Simulation summary

Crystal; System; Method; Remark; Energy of mixing from CdPO3 and CdAsO3 as such sheets [meV/atom]
Cd₂AsPO₆; free-standing 2D crystal; PBE+SOC; doubtful: it includes the strain energy of another functional's geometry; -2.845